- a-InGaZnO4, In atom (bonded to 5 O and 1 H; to 6 O without the defect; 2.30 Å from the defect) at an O vacancy holding two H (charge +2; as one H on metal and a hydroxyl; the missing O was bonded to 3 In and 1 Zn; nearest metals Zn at 1.7 Å, In at 2.2 Å, In at 2.3 Å, In at 2.5 Å and Zn at 3.0 Å): r2SCAN meta-GGA (remark: such values missed their lab check, which had only other elements; a learned potential made the glass) C_Q(¹¹⁵In) 215 MHz, ηQ 0.59
- bare monoclinic HfO2(001), surface Hf atom (bonded to 6 O; 0.8 Å below the adsorbate-free surface's top heavy atom) beside intact adsorbed acetic acid, coverage 0.95 per nm²: r²SCAN on r²SCAN+rVV10 geometries (remark: the surface is metastable, as it has a lower form; at best metastable, as a reacted form is lower; a bond of the surface opens) ground-state q_Bader(Hf) 2.65 e, Bader atomic charge q(Hf) in the core-hole final state, hole charge counted 2.79 e
- a-Ga2O3, O atom (bonded to 3 Ga; 4.00 Å from the defect) at an O vacancy holding two H (charge +2; as one H on metal and a hydroxyl; the missing O was bonded to 4 Ga; nearest metals Ga at 1.8 Å, Ga at 2.1 Å, Ga at 2.2 Å, Ga at 2.4 Å and Ga at 3.3 Å): HSE06 on r²SCAN geometries (remark: such values missed their lab check; a learned potential made the glass) C_Q(¹⁷O) 6.08 MHz
- isolated slab with 5 metal-atom layers built from bulk P21/c Hf0.5Zr0.5O2 in the (-111) orientation, Hf and Zr alternating from plane to plane, clean and uncapped: r²SCAN+rVV10 (remark: not checked against measurements) surface excess stress parallel to the cell edge of length 6.73 Å (positive values indicate tension) 3.76 N/m, surface stress perpendicular to the 6.73 Å cell edge (tensile positive) 2.26 N/m, absolute in-plane shear surface stress parallel to the 6.73 Å cell edge 0.13 N/m